DFT results

When Sc solute at the bcc Mo Σ13 (431)[$\bar{1}$11] STGB (substitutional at Mo site, 3.95 solute atoms/nm²) is calculated with LAK + Landauer transport (remark: the same calculation in r2SCAN missed its lab check on pure metals' clean boundaries; may not be converged), the excess specific resistance relative to the clean boundary is 0.118 fΩ m², the AR is 0.981 fΩ m², the ⟨R⟩, average electron reflection probability is 52.8 % and the ballistic Landauer conductance per unit area is 0.5378 ×10¹⁵ S/m².
When Mn-for-Ru substitution at the Σ7 [$\bar{1}$11] (321) symmetrical tilt GB of RuAl (CsCl prototype) (segregant areal density 1.0 nm^-2) is calculated with LDA + Landauer transport (remark: the same calculation in r2SCAN missed its lab check on pure metals' clean boundaries; what a magnetic solute adds depends strongly on the functional; may not be converged), the excess specific resistance relative to the clean boundary is -0.010 fΩ m², the AR is 1.06 fΩ m², the ⟨R⟩, average electron reflection probability is 59.1 % and the ballistic Landauer conductance per unit area is 0.5591 ×10¹⁵ S/m².
We ran r²SCAN + Landauer transport on Cl at the Σ = 19 (331)[1$\bar{1}$0] symmetric tilt boundary in face-centered cubic Cu (substitutional at Cu site, 3.59 solute atoms/nm²) (remark: this method missed its lab check on pure metals' clean boundaries; the solute changed the boundary's structure; may not be converged) and found that its excess specific resistance relative to the clean boundary is 0.31 fΩ m², its AR is 0.564 fΩ m², its ⟨R⟩, average electron reflection probability is 39.5 % and its ballistic Landauer conductance per unit area is 0.7002 ×10¹⁵ S/m².
We ran PBEsol + Landauer transport on the bcc W Σ3 (112)[1$\bar{1}$0] coherent twin boundary with C at the boundary (interstitial solute, areal density 2.71 nm⁻²) (remark: the same calculation in r2SCAN missed its lab check on pure metals' clean boundaries; may not be converged) and found that its excess specific resistance relative to the clean boundary is 0.164 fΩ m², its AR is 1.13 fΩ m², its ⟨R⟩, average electron reflection probability is 50.9 % and its ballistic Landauer conductance per unit area is 0.4517 ×10¹⁵ S/m².
When Cl at the (114)[1$\bar{1}$0] Σ9 STGB of fcc Ir (substitutional at Ir site, 0.8 solute atoms/nm²) is calculated with PBEsol + Landauer transport (remark: the same calculation in r2SCAN missed its lab check on pure metals' clean boundaries; a lower structure may exist; may not be converged), the excess specific resistance relative to the clean boundary is 0.024 fΩ m², the AR is 0.567 fΩ m², the ⟨R⟩, average electron reflection probability is 53.9 % and the ballistic Landauer conductance per unit area is 0.9499 ×10¹⁵ S/m².
When a NiAl bicrystal (CsCl structure type) with Ni atoms replaced by Ti at its Σ9 (221)[1$\bar{1}$0] symmetric tilt boundary (segregant areal density 4.06 nm^-2) is calculated with LAK + Landauer transport (remark: the same calculation in r2SCAN missed its lab check on pure metals' clean boundaries; a lower structure may exist; may not be converged), the excess specific resistance relative to the clean boundary is 0.090 fΩ m², the AR is 1.27 fΩ m², the ⟨R⟩, average electron reflection probability is 57.3 % and the ballistic Landauer conductance per unit area is 0.4522 ×10¹⁵ S/m².